Computed values

We ran PW6B95-D3(BJ)//ωB97X-D3(BJ) on the reactant complex of the gas-phase oxidative addition IrCl(CO)2 + CH4 → IrH(CH3)Cl(CO)2 (singlet) (remark: not checked against measurements) and found that its enthalpy at 298 K relative to the separated reactants is -29.7 kJ/mol.
When an intermediate of the gas-phase protolysis Ti(CH3)2Cp2 + HI → Ti(CH3)2CpI + CpH (singlet, whose only reacting bonds are the old Ti-C and the new H-C) is calculated with r²SCAN-D4//ωB97X-D3(BJ) (remark: not checked against measurements), the enthalpy at 298 K relative to the separated reactants is 84.1 kJ/mol.
When the reactant complex of the gas-phase abstraction Pt(CH3)2(CO)2 + O → Pt(CH2)(CH3)(CO)2 + OH (triplet) is calculated with r²SCAN-D4//ωB97X-D3(BJ) (remark: not checked against measurements), the enthalpy at 298 K relative to the separated reactants is -71.6 kJ/mol.
We ran r²SCAN-D4//ωB97X-D3(BJ) on the reactant complex of the gas-phase abstraction Mo((CH3)3CN)2Cl2 + H → Mo(CH3C(CH2)(CH3)N)((CH3)3CN)Cl2 + H2 (doublet) (remark: not checked against measurements) and found that its enthalpy at 298 K relative to the separated reactants is -4.9 kJ/mol.
We ran PW6B95-D3(BJ)//ωB97X-D3(BJ) on the encounter complex for gas-phase conversion of Si(OCH3)4 and AlCl3 into SiCl(OCH3)3 and Al(CH3O)Cl2 by ligand exchange (singlet spin state) (remark: not checked against measurements) and found that its enthalpy at 298 K relative to the separated reactants is -137.5 kJ/mol.
When an intermediate in the gas-phase ligand-exchange reaction VCl4 + Al(N(CH3)2)3 → V(N(CH3)2)Cl3 + Al(N(CH3)2)2Cl (doublet, with both the old and the new bonds, off the path) is calculated with ωB97M-V//ωB97X-D3(BJ) (remark: not checked against measurements), the enthalpy at 298 K relative to the separated reactants is -140.1 kJ/mol.
We ran ωB97M-V//ωB97X-D3(BJ) on the reactant complex of the gas-phase protolysis Hf(OH)3F + H2O → Hf(OH)4 + HF (singlet) (remark: not checked against measurements) and found that its enthalpy at 298 K relative to the separated reactants is -57.3 kJ/mol.
When the product complex of the gas-phase ligand exchange Rh(C2H5)2Cl + Zn(C2H5)2 → Rh(C2H5)3 + Zn(C2H5)Cl (singlet) is calculated with ωB97M-V//ωB97X-D3(BJ) (remark: not checked against measurements), the enthalpy at 298 K relative to the separated reactants is -147.7 kJ/mol.
When the product complex of the gas-phase protolysis Pt(CH3)3Cp + CH3C(O)OH → Pt(CH3C(O)O)(CH3)2Cp + CH4 (singlet spin state) is calculated with PW6B95-D3(BJ)//ωB97X-D3(BJ) (remark: not checked against measurements), the enthalpy at 298 K relative to the separated reactants is -28.5 kJ/mol.
When the product complex of the gas-phase abstraction Ru(MeCp)2 + O → Ru(cyclo[C(CH2)CHCHCHCH])(MeCp) + OH (total spin 1) is calculated with PBE0-D3(BJ)//ωB97X-D3(BJ) (remark: not checked against measurements), the enthalpy at 298 K relative to the separated reactants is -113.8 kJ/mol.
We ran PW6B95-D3(BJ)//ωB97X-D3(BJ) on the product complex of the gas-phase ligand exchange SiH2I2 + Al(N(CH3)2)3 → SiH2IN(CH3)2 + Al(N(CH3)2)2I (singlet spin state) (remark: not checked against measurements) and found that its enthalpy at 298 K relative to the separated reactants is -178.7 kJ/mol.
We ran r²SCAN-D4//ωB97X-D3(BJ) on an intermediate formed when WH3Cl2 undergoes gas-phase ligand exchange with AlH3 to yield WH4Cl and AlH2Cl (doublet, both the original and the newly formed bonds present) (remark: not checked against measurements; strong spin-orbit coupling is left out) and found that its enthalpy at 298 K relative to the separated reactants is -146.7 kJ/mol.